First-principles data

When Tc on Mg's site in MgO [Fm-3m] (charge 0, spin 1/2, about D4h symmetry, nucleus: Mg with 6 O at 2.09 to 2.12 Å, 2.99 Å from the atom with the most spin, mean of 4 alike) is calculated with hybrid DFT (HSE06) (remark: the isotropic part lacks core polarization), the ²⁵Mg HFC principal component Aii (smallest in magnitude) is -0.04 MHz, the ²⁵Mg A-tensor eigenvalue ranked second by absolute value is -0.05 MHz and the largest-magnitude principal value of the ²⁵Mg hyperfine tensor is -0.51 MHz.